Simulation summary

Within PBEsol, barium tantalum oxide (BaTaO3) (Pm-3m) (plane: (0 0 1), along: 1 0 0) is found to have a theoretical shear strength of 27.9 GPa and a shear strain at maximum shear stress of 35 %.